single W atom adsorbed on a pseudomorphic Ag bilayer on Ru(0001) by r²SCAN+rVV10 (remark: not checked against measurements; the adatom is metastable, as it's lower once it enters or rearranges the surface; it may sink or react before it hops; a lower route may have been missed; the adatom is partly embedded, or the surface buckles under it; probably depends on the cell's size; the added element's arrangement is assumed) -> exchange diffusion barrier with a surface atom 0.602 eV
isolated W adatom on Cu(100) with 0.25 ML of W substituted into the surface layer by r²SCAN+rVV10 (remark: not checked against measurements; the adatom is metastable, as it's lower once it enters or rearranges the surface; it may sink or react before it hops; the adatom is partly embedded, or the surface buckles under it; the added element's arrangement is assumed) -> exchange diffusion barrier with a surface atom 0.284 eV
a single Ru adatom on one layer of pseudomorphic Ru on W(110) by PBEsol (remark: not checked against measurements; the search for paths was incomplete; it may sink or react before it hops; the clean slab's structure differs between functionals; the added element's arrangement is assumed) -> exchange diffusion barrier with a surface atom 0.099 eV